- Ho4As3S [I4/mmm]: DFT (r2SCAN) calculated density 8.21 g/cc, signed distance to the hull of all other phases (positive above) 0 meV per atom, total density of states (TDOS) at EF 0.20 per eV per atom
- MgSiO3 [Pm-3m]: GW (G0W0@r2SCAN) theoretical band-gap energy 5.75 eV [measured: MgSiO3 (enstatite, Pbca): band gap 8.8 eV (300 K, normal-incidence specular reflectance)]
- Mn3Si [Pm-3n], (310) surface: DFT (r2SCAN) E_surf 1.57 J m⁻²
- Nd4Pd3Ga [Pmm2]: DFT (r2SCAN) Fermi-surface variation of the superconducting energy gap Δ calculated with r2SCAN 101 %, r2SCAN superconducting coherence length in the clean limit 345 nm, clean-limit London penetration depth (r2SCAN) 80 nm, r2SCAN product λ⟨ω²⟩ of EPC constant and mean square phonon frequency 56 meV², electron-phonon-coupling-weighted log-average phonon energy 8.3 meV
- kagome FeGe: DFT (r2SCAN) (remark: the magnetic order is undecided) magnetic moment 0.00 μ_B/atom [measured: FeGe (B20, P213): saturation moment per atom 0.5 μB (bulk, field-saturated helimagnet)]
- HoMgIn [P-62m]: DFT (r2SCAN) r2SCAN plasma frequency 1.88 eV, electrical resistivity of a square nanowire 8 nm wide at room temperature (r2SCAN) 44.8 uOhm cm, electrical resistivity due to phonon scattering at 77 K, calculated with Ziman's formula and the r2SCAN functional 6.40 uOhm cm, Drude relaxation time at room temperature (r2SCAN) 42.4 fs, r2SCAN relative temperature coefficient of the electron-phonon resistivity, d(ln ρ)/dT, at room temperature 0.349 % per K, ratio of the resistivity along the least conductive direction to that along the most conductive 2.58
- RhSbSe(100) surface [P2_13]: r2SCAN+rVV10 E_surf 1.23 J m⁻²
- InAsSe [C2/m]: r2SCAN+rVV10 modulus of elasticity in shear 15 GPa, Young's modulus (Y) 39 GPa
- ZnIn2Se4 [I-4]: derived from AMSET without the carriers' screening of phonons (r2SCAN's bands fitted to HSE06's, with spin-orbit coupling), and from the phonons' Boltzmann equation (r2SCAN) ZT_max (n-type, T = 600 K, κph scaled from 300 K) 0.095
- Bi2O2Se [I4/mmm]: r2SCAN+rVV10 ω_max(Γ) without LO-TO splitting 441 cm-1, dS/dΩ of the strongest Raman line within 120–400 cm⁻¹ 1342.1 10⁻⁹ per cm and steradian, area of the most intense Raman band in the 120–400 cm⁻¹ range as a percentage of the full-spectrum area 14 %, total Raman scattering efficiency in the 120–400 cm⁻¹ range (excluding LO modes) 2250.5 10⁻⁹ per cm and steradian
- Ba2CuTeO6 [I4/mmm]: r2SCAN+U calculated density 6.85 g/cc, signed distance to the hull of all other phases (positive above) 7 meV per atom
- Ni3Sn7(100) surface [Im-3m], NM calculation: DFT (r2SCAN) electron work function 4.24 eV